First-principles data

Crystal	Case	Functional	Remark	Result
α-cristobalite SiO₂(101) with a single-silanol density of 4.9 nm⁻²	band of the Si-O stretch of OH bonded to Si (mixed with the bend of OH bonded to Si; motion of the slab's own bonds; the lower in wavenumber of 2 such; 2 modes per cell) at the reacting site before the step O-SiMe3* + SiH2Cl2 → O-SiH2Cl* + SiMe3Cl (earlier: SiMe3(NMe2) binds at O-H and loses NMe2 as HNMe2), cell area 1.6 nm²	DFT-PBEsol	not checked against measurements; rough, from few k-points	IR intensity per cell summed over both in-plane directions 300 km/mol
otherwise H-covered Si(111)	band of the twist of SiH2 bonded to two Si (mixed with the rock of SiH3 bonded to Si; one mode per cell) at the reacting site after the step Si2H6(g) → Si2H5* + H* (at two neighbouring top atoms (bare Si and bare Si)), 1.2 nm² cell	r2SCAN+rVV10	not checked against measurements; the product may have lower forms	IR intensity per cell with the field normal to the surface 0.8 km/mol
hydroxylated monoclinic HfO2(-111), with 2.3 terminal OH and 2.3 bridging OH per nm²	band of the O-H stretch of hydrogen-bonded OH bonded to two Hf (one mode per cell) at the reacting site before the step O-H* + Ru(EtCp)(dmpd) → O-Ru(EtCp)* + Hdmpd (dmpd = 2,4-dimethylpentadienyl), 1.3 nm² cell	r2SCAN+rVV10	not checked against measurements	IR intensity per cell with the field normal to the surface 38 km/mol
β-Si₃N₄(0001) with surface densities of 6.0 nm⁻² for NH₂ and 6.0 nm⁻² for NH	band of the antisymmetric N-H stretch of weakly hydrogen-bonded NH2 bonded to Hf and Si (one mode per cell) at the reacting site after the step N-H* + HfCl4 → N-HfCl3* + HCl, cell area 1.5 nm²	DFT-PBEsol	not checked against measurements; the product may have lower forms; rough, from few k-points	IR intensity per cell summed over both in-plane directions 140 km/mol
Ge(100)-(2×1), with one H on each dimer atom	band of the antisymmetric C-H stretch of CH3 bonded to N (the higher in wavenumber of 2 such; 3 modes per cell) at the reacting site after the step Ge-H* + Hf(NMe2)4 → Ge-Hf(NMe2)3* + HNMe2, 1.3 nm² cell	DFT-PBEsol	not checked against measurements; the product may have lower forms	IR intensity per cell with the field normal to the surface 3.2 km/mol
amorphous InGaZnO₄ with a surface OH density of 6.9 nm⁻²	band of the bend of OH bonded to Ga and In (the lower in wavenumber of 2 such; one mode per cell) at the reacting site after the step O-H* + O-Si(SiCl3)Cl2* → (O)2Si(SiCl3)Cl* + HCl (earlier: Si2Cl6 binds at O-H and loses Cl as HCl; SiCl3 = trichlorosilyl), cell area 1.2 nm²	DFT-PBEsol	not checked against measurements; one small patch, and a learned potential made the glass; another conformer than in r2SCAN+rVV10; a dipole slope is far from the other methods'; the product may have lower forms; less sure, as it couples to atoms that were held; rough, from few k-points	IR intensity per cell summed over both in-plane directions 37 km/mol